r²SCAN predicts that La on Hf's site next to a vacancy of O in monoclinic HfO2 (P21/c) (on the O site with 3 Hf neighbours at a mean 2.08 Å, net spin 1 μB at charge 0 and 0 μB at charge -1) (remark: the host also self-traps holes; such energies were too low in their lab check) has a vertical emission energy if radiative (hole capture at charge -1) of 2.98 eV.
DD-r2SCAN predicts that vanadium (V, which isn't a vacancy) on Si's site in diamond cubic Si (Fd-3m) (net spin 1 μB at charge 0 and 2 μB at charge -1) (remark: the spin is unsure; such values missed their lab check) has a vertical emission energy if radiative (electron capture at charge 0) of 0.89 eV, a vertical photoionization energy (electron release from charge -1) of 0.96 eV, a vertical emission energy if radiative (hole capture at charge -1) of 0.18 eV and a vertical photoionization energy (hole release from charge 0) of 0.25 eV.
HISS gives a vacancy of N in β-Si3N4 (P63/m) (on the N site with 3 Si neighbours at a mean 1.73 Å, net spin 0 μB at charge +3 and 1 μB at charge +2) (remark: one charge is never the lowest (negative U); such values missed their lab check) a vertical emission energy if radiative (electron capture at charge +3) of 2.99 eV and a vertical photoionization energy (hole release from charge +3) of 3.64 eV.
HISS predicts that a pair made of tin at a substitutional site and interstitial hydrogen in Ge (net spin 0 μB at charge +1 and 1 μB at charge 0, in a metastable form at charge +1) (remark: one charge is never the lowest (negative U); the pair isn't bound at some charges; one charge would lose its carrier to a band; such values missed their lab check) has a vertical emission energy if radiative (electron capture at charge +1) of 0.95 eV and a vertical photoionization energy (hole release from charge +1) of 0.11 eV.
r²SCAN predicts that a vacancy of N in Si2N2O (Cmc21) (net spin 0 μB at charge +3 and 1 μB at charge +2) (remark: the same atoms are lower as another defect; one charge is never the lowest (negative U); such energies were too low in their lab check) has a vertical emission energy if radiative (electron capture at charge +3) of 2.70 eV and a vertical photoionization energy (hole release from charge +3) of 2.92 eV.
HSE predicts that Mn on Ga's site in wurtzite GaN (P63mc) (net spin 2 μB at charge +2 and 3 μB at charge +1) (remark: such energies were too low in their lab check) has a vertical emission energy if radiative (electron capture at charge +2) of 1.99 eV and a vertical photoionization energy (hole release from charge +2) of 1.22 eV.
HISS gives a pair made of magnesium at the silicon position and interstitial hydrogen in quartz (SiO2) (P3_221) (net spin 0 μB at charge +1 and 1 μB at charge 0, in a metastable form at charge +1) (remark: it has rearranged away from the named sites; a lower electronic state was found; such values missed their lab check) a vertical emission energy if radiative (electron capture at charge +1) of 1.28 eV and a vertical photoionization energy (hole release from charge +1) of 7.70 eV.
DD-r2SCAN gives bromine at the oxygen position in sapphire (Al2O3) (net spin 1 μB at charge +2 and 0 μB at charge +1, in a metastable form at charge +1) (remark: one charge is never the lowest (negative U); such values missed their lab check) a vertical emission energy if radiative (electron capture at charge +2) of 6.50 eV, a vertical photoionization energy (electron release from charge +1) of 9.51 eV, a vertical emission energy if radiative (hole capture at charge +1) of 0.64 eV and a vertical photoionization energy (hole release from charge +2) of 3.65 eV.
HISS gives Re on Zr's site in monoclinic ZrO2 (P21/c) (net spin 2 μB at charge +1 and 3 μB at charge 0) (remark: a lower electronic state was found; the host also self-traps holes; such values missed their lab check) a vertical emission energy if radiative (hole capture at charge 0) of 1.84 eV and a vertical photoionization energy (hole release from charge +1) of 5.15 eV.
HISS predicts that a pair made of interstitial hydrogen and interstitial nitrogen in 4H-SiC (net spin 1 μB at charge +1 and 0 μB at charge 0) (remark: such values missed their lab check) has a vertical emission energy if radiative (electron capture at charge +1) of 2.30 eV, a vertical photoionization energy (electron release from charge 0) of 3.43 eV, a vertical emission energy if radiative (hole capture at charge 0) of 0.25 eV and a vertical photoionization energy (hole release from charge +1) of 1.38 eV.
DD-r2SCAN gives a pair made of aluminum at the gallium position and a vacancy on the oxygen sublattice in indium gallium zinc oxide (InGaZnO4) (P2/m) (with its cations ordered, on the O site with 2 Ga + 2 Zn neighbours at a mean 1.99 Å, net spin 1 μB at charge +1 and 0 μB at charge 0, in a metastable form at charge +1) (remark: one charge is never the lowest (negative U); the pair isn't bound at some charges; such values missed their lab check) a vertical emission energy if radiative (electron capture at charge +1) of 0.06 eV, a vertical photoionization energy (electron release from charge 0) of 2.59 eV, a vertical emission energy if radiative (hole capture at charge 0) of 1.50 eV and a vertical photoionization energy (hole release from charge +1) of 4.02 eV.
DD-r2SCAN gives a vacancy of Mo in 2H-MoS2 (P63/mmc) (net spin 0 μB at charge 0 and 1 μB at charge -1) (remark: the spin is unsure; may be a broken-symmetry spin state; such values missed their lab check) a vertical emission energy if radiative (electron capture at charge 0) of 1.17 eV, a vertical photoionization energy (electron release from charge -1) of 1.21 eV, a vertical emission energy if radiative (hole capture at charge -1) of 0.16 eV and a vertical photoionization energy (hole release from charge 0) of 0.20 eV.
HISS predicts that a vacancy on the oxygen sublattice in c-In2O3 (net spin 0 μB at charge +2 and 1 μB at charge +1) (remark: the host also self-traps holes; such values missed their lab check) has a vertical emission energy if radiative (hole capture at charge +1) of 2.43 eV.
DD-r2SCAN gives interstitial nitrogen in zinc oxide (ZnO) (net spin 0 μB at charge +3 and 1 μB at charge +2) (remark: the same atoms are lower as another defect; one charge is never the lowest (negative U); such values missed their lab check) a vertical emission energy if radiative (electron capture at charge +3) of 0.75 eV and a vertical photoionization energy (hole release from charge +3) of 2.60 eV.
HSE gives nitrogen at the oxygen position in β-Ga2O3 (C2/m) (on the O site with 4 Ga neighbours at a mean 2.01 Å, net spin 1 μB at charge 0 and 0 μB at charge -1, in a metastable form at charge 0) (remark: the host also self-traps holes; such energies were too low in their lab check) a vertical emission energy if radiative (hole capture at charge -1) of 0.50 eV and a vertical photoionization energy (hole release from charge 0) of 3.27 eV.
r²SCAN gives copper at the hafnium position in ordered Hf0.5Zr0.5O2 (Pc) (net spin 2 μB at charge -1 and 1 μB at charge -2) (remark: such energies were too low in their lab check) a vertical emission energy if radiative (electron capture at charge -1) of 2.33 eV and a vertical photoionization energy (electron release from charge -2) of 4.03 eV.